Computed values

When YNiCu (No. 187) is calculated with r²SCAN, the reflectivity (450 nm) is 59 %, the reflectivity (550 nm) is 54 %, the reflectivity (633 nm) is 59 % and the reflectivity (650 nm) is 59 %.

We ran r²SCAN on TiFe4Ga (No. 216) and found that its reflectivity (450 nm) is 56 %, its reflectivity (550 nm) is 60 %, its reflectivity (633 nm) is 57 % and its reflectivity (650 nm) is 56 %.

When C15 ScAl2 (No. 227) is calculated with r²SCAN, the reflectivity (450 nm) is 55 %, the reflectivity (550 nm) is 64 %, the reflectivity (633 nm) is 66 % and the reflectivity (650 nm) is 64 %.

When La2MgAl (No. 225) is calculated with r²SCAN, the reflectivity (450 nm) is 66 %, the reflectivity (550 nm) is 58 %, the reflectivity (633 nm) is 60 % and the reflectivity (650 nm) is 60 %.

We ran r²SCAN on LaPtPO (No. 129) and found that its reflectivity (450 nm) is 40 %, its reflectivity (550 nm) is 25 %, its reflectivity (633 nm) is 12 % and its reflectivity (650 nm) is 14 %.

When Y2Co2SnC (No. 71) is calculated with r²SCAN, the reflectivity (450 nm) is 39 %, the reflectivity (550 nm) is 49 %, the reflectivity (633 nm) is 51 % and the reflectivity (650 nm) is 51 %.

We ran r²SCAN on Y3NiIn5 (No. 189) and found that its reflectivity (450 nm) is 51 %, its reflectivity (550 nm) is 49 %, its reflectivity (633 nm) is 49 % and its reflectivity (650 nm) is 52 %.

When BaSr3Al8 (No. 156) is calculated with r²SCAN, the reflectivity (450 nm) is 56 %, the reflectivity (550 nm) is 55 %, the reflectivity (633 nm) is 57 % and the reflectivity (650 nm) is 59 %.

When Ba3Pd4Ag2 (No. 12) is calculated with r²SCAN, the reflectivity (450 nm) is 43 %, the reflectivity (550 nm) is 47 %, the reflectivity (633 nm) is 47 % and the reflectivity (650 nm) is 47 %.

We ran r²SCAN on Hf3CBi (No. 63) and found that its reflectivity (450 nm) is 40 %, its reflectivity (550 nm) is 44 %, its reflectivity (633 nm) is 49 % and its reflectivity (650 nm) is 49 %.

When BaPdIn2Sn (No. 107) is calculated with r²SCAN, the reflectivity (450 nm) is 53 %, the reflectivity (550 nm) is 58 %, the reflectivity (633 nm) is 57 % and the reflectivity (650 nm) is 56 %.

When Ba2Mg2SnSi (No. 99) is calculated with r²SCAN, the reflectivity (450 nm) is 46 %, the reflectivity (550 nm) is 49 %, the reflectivity (633 nm) is 52 % and the reflectivity (650 nm) is 51 %.

We ran r²SCAN on Zr4Cu3 (I4/mmm) and found that its reflectivity (450 nm) is 58 %, its reflectivity (550 nm) is 60 %, its reflectivity (633 nm) is 56 % and its reflectivity (650 nm) is 55 %.

When Sn5GeSe6 (C2/m) is calculated with r2SCAN+rVV10, the reflectivity (450 nm) is 67 %, the reflectivity (550 nm) is 66 %, the reflectivity (633 nm) is 62 % and the reflectivity (650 nm) is 61 %.

When SrCaBi4 (Pm) is calculated with r2SCAN+rVV10, the reflectivity (450 nm) is 54 %, the reflectivity (550 nm) is 52 %, the reflectivity (633 nm) is 60 % and the reflectivity (650 nm) is 61 %.

When SrAg3Sb2 (No. 12) is calculated with r2SCAN+rVV10, the reflectivity (450 nm) is 47 %, the reflectivity (550 nm) is 45 %, the reflectivity (633 nm) is 43 % and the reflectivity (650 nm) is 43 %.